Q: What does hybrid DFT (HSE06) give for ZnSi7P2 in P-4m2 (carriers: electrons) (remark: or more)?
A: The electron mass in HSE06, in the heaviest direction is 50 mₑ.